- wolframite-type O4ScTa: r2SCAN density 6.891 g/cm^3, nearest-neighbor distance averaged over all atoms 1.952 angstrom, a 4.806 angstrom, unit-cell edge length b 5.690 angstrom, cell parameter along the c axis 5.111 angstrom, angle between the a and c axes of the conventional cell 91.42 °
- WFe2Ni in I4/mmm: r2SCAN density 12.13 g/cm^3, nearest-neighbor distance averaged over all atoms 2.554 angstrom, a 3.612 angstrom, cell parameter along the c axis 7.434 angstrom, average Fe-site bond length (12 nearest neighbors) 2.579 angstrom